H-occupied O vacancy in amorphous Ga-Zn oxide with Ga:Zn = 1:5, site average, E_F at the conduction-band edge, referenced to ½O2 and ½H2
functional: HSE06 (relaxed in HSE06)
remark: a learned potential made the glass; not checked against measurements; some of its traps are shallow in r2SCAN, and may ionise in a larger cell
defect formation energy, q = -1: 4.29 eV

polar o-ZrO2 with 6.25% of the cations replaced by Lu and 1.56% of the O sites left vacant as compensation, σ = 0, single SQS configuration, Zr30Lu2O63
functional: r²SCAN+rVV10
ρ: 6.224 g/cm3
effective polar phonon wavenumber: 301 1/cm

clean (110) facet of W, reaction Mo(MeCp)(CO)2(NO) → Mo(MeCp)(CO)(NO)* + CO* (Mo(MeCp)(CO)2(NO) = dicarbonyl(methylcyclopentadienyl)(nitrosyl)molybdenum) at a full inhibitor layer of acetic acid (bound by AcOH → C2H3O2* + ½ H2; 7.4 per nm²), surface cell area 1.48 nm²
functional: r²SCAN+rVV10
remark: not checked against measurements; a product has no bond to the surface, and might desorb; the inhibitors move aside, over an unknown barrier
reaction energy before product desorption, relative to the separated reactants: 1.42 eV

gas-phase dissociative electron attachment e⁻ + SnMe2Et → SnMe2 + C2H5⁻
functional: PBE0-D3(BJ)//ωB97X-D3(BJ)
remark: not checked against measurements
0 K thermochemical threshold energy: 1.87 eV

formation of the OH⁺ fragment ion via e⁻ + P(OH) → P + OH⁺ + 2e⁻ in the gas phase
functional: PBE0-D3(BJ)//ωB97X-D3(BJ)
remark: not checked against measurements
0 K thermochemical threshold energy: 16.72 eV

O-covered CoSi2(110) surface with Co/Si termination (atomic O adlayer), supercell area of 1.21 nm²
functional: optB88-vdW//rev-vdW-DF2
remark: not checked against measurements; the surface itself rearranges; lies above a mixture of thinner and denser layers in rev-vdW-DF2; may be far too high, as forms that rebuild the surface were set aside
E_f per adsorbate at 14.8 nm⁻² (average, referenced to O2(g)): -3.53 eV

otherwise H-covered Si(001)-2×1 with rebonded SB steps, reaction PH3(g) → PH2* + H* (dissociative adsorption) at the two atoms of the upper terrace's last dimer (bare Si and bare Si), 4.73 nm² cell
functional: transition-state theory on rev-vdW-DF2//r²SCAN+rVV10
remark: r2SCAN+rVV10 missed its lab check on barriers
base-10 logarithm of the per-site rate (s⁻¹, per free site) of barrier crossing from the gas at 1 Torr and 400 °C: 4.2
base-10 logarithm of the per-site rate (s⁻¹, per free site) of barrier crossing from the gas at 1 Torr and 600 °C: 3.8
base-10 logarithm of the per-site rate (s⁻¹, per free site) of barrier crossing from the gas at 1 Torr and 800 °C: 3.6
base-10 logarithm of the per-site rate (s⁻¹, per free site) of barrier crossing from the gas at 1 Torr and 1000 °C: 3.5
log10 k_ads→TS (k in s⁻¹) at 400 °C: 9.1
log10 k_ads→TS (k in s⁻¹) at 600 °C: 9.9

(101) face of α-cristobalite (SiO2) bearing 4.9 single silanols (≡Si–OH) per square nanometre, reaction O-TaCl4* + H → O-TaCl3* + HCl (ligand's removal by a hydrogen atom; following O-H* + TaCl5 → O-TaCl4* + HCl; the grafted Ta is bonded to one O and one OH of the surface), cell area 1.63 nm²
functional: transition-state theory on r²SCAN+rVV10
remark: not checked against measurements
log10 reaction rate (s⁻¹ per free site, from the gas, 1 Torr, 100 °C): 5.2
log10 reaction rate (s⁻¹ per free site, from the gas, 1 Torr, 200 °C): 5.3
log10 reaction rate (s⁻¹ per free site, from the gas, 1 Torr, 300 °C): 5.3
log10 reaction rate (s⁻¹ per free site, from the gas, 1 Torr, 400 °C): 5.4

Ti (P63/mmc), one boron atom captured by a single vacancy, exposed to B2H6 and H2 at 1 bar each, equilibrium vacancy population, compound formation suppressed
functional: r2SCAN
remark: not checked against measurements; beyond the dilute limit, so only a formal value
log₁₀ c_eq (dissolved B atoms per host atom, T = 400 °C): 0.7
log₁₀ c_eq (dissolved B atoms per host atom, T = 800 °C): 3.0

cubic SrTiO3, Sn incorporated on the Sr sublattice
functional: r2SCAN
Sn–O nearest-neighbour bond length for charge +2: 2.14 angstrom
Δr(Sn) from the lattice site, q = +2: 0.58 angstrom
Sn–O nearest-neighbour bond length for charge 0: 2.30 angstrom
Δr(Sn) from the lattice site, q = 0: 0.37 angstrom

AlAs (F-43m), Si on Al's site at the intrinsic stacking fault on (111), charge +1
functional: r2SCAN
net atomic charge of Si from Bader analysis, site nearest the fault plane: 1.21 e
distance between silicon and its closest atom, for Si on the site nearest the fault plane: 2.394 angstrom
Q_Bader(Si), far from the fault: 1.21 e
shortest interatomic distance to Si at a site far from the fault: 2.395 angstrom

the reaction AlH(acac)* → Al(acac)* + H* on Al/Rh-terminated RhAl(110), acac: acetylacetonate
functional: r²SCAN+rVV10//rev-vdW-DF2
remark: the same calculation in rev-vdW-DF2 missed its lab check; an earlier saddle may be higher
transition-state energy relative to the adsorbed reactant: 0.05 eV

single Sb impurity in porous organosilicate glass (SiCOH) with methyl groups numbering two-thirds of the Si atoms, charge state 0, ground-state site in each structural model, averaged over models
functional: DD-PBE0 on r²SCAN geometries
remark: not checked against measurements; the glass is a bond-switching model
incorporation energy relative to an isolated Sb atom: -0.19 eV

Ru(0001) with one hcp-bound O atom per four top-layer Ru atoms (2×2 periodicity), surface Ru atom (bonded to H, O and 9 Ru; 1.1 Å below the adsorbate-free surface's top heavy atom; one of 2 alike) beside the adsorbed product of the step Ru(dmbd)(CO)3 → C9H9O3Ru* + H* (Ru(dmbd)(CO)3 dissociates at a C-H bond of one of the diene's methyls; dmbd = 2,3-dimethylbutadiene), 0.99 nm⁻² coverage
functional: r²SCAN+rVV10
remark: the product may have lower forms
interatomic distance between bonded Ru and H atoms: 1.87 angstrom
interatomic distance between bonded Ru and O atoms: 2.01 angstrom
minimum Ru–Ru bond length: 2.57 angstrom
d_max(Ru–Ru): 2.85 angstrom

Hf0.5Zr0.5O2:La (6.25 cat%) in the monoclinic P21/c phase with compensating V_O on 1.56% of sites, in-plane cell vectors of the polar phase's (111) plane scaled by -3% biaxial strain, own orientation of lowest energy, one special quasi-random Hf15Zr15La2O63 cell
functional: r²SCAN+rVV10
effective number of nearest neighbors of O: 3.3
average length of bonds to O: 2.124 angstrom

cubic diamond (C), Si in an interstitial position
functional: r²SCAN with HSE06 band edges
remark: a lower state may be missing
upper limit of the stable charge-state range: 1 e